crystal; space group; system; theory; remark; result
cubic BN; F4̄3m; (Hᵢ–C_N) defect complex; DFT-r2SCAN; -; metastable transition level above valence band (-1/-2) 4.23 eV
SrMgSbF; P4/nmm; F on Sb's site; r2SCAN with HSE06 band edges; -; emission width at 300 K (hole capture at charge 0) 0.38 eV
α-quartz SiO2; P3221; As on Si's site next to C on O's site; DFT-r2SCAN; "As_Si–C_O can rearrange into a lower defect; the host may rearrange around As_Si–C_O(+2)"; metastable transition level above valence band (+3/+2) -0.54 eV
Sr2TiO(PO4)2; Cc; N on O's site, site 4a at 0.38 0.13 0.29; r2SCAN with HSE06 band edges; -; "transition level above valence band (+3/+2) 0.39 eV; transition level below conduction band (+3/+2) 4.15 eV"